Zn substituting for Si at the (011) twin boundary in MnP-type NiSi (1.51 solute atoms per nm²) was studied in RPBE (remark: not checked against measurements; the solute's site lies off the boundary plane), where its segregation energy from the same sort of site in bulk NiSi (negative if bound) at the most stable site equals 0.08 eV.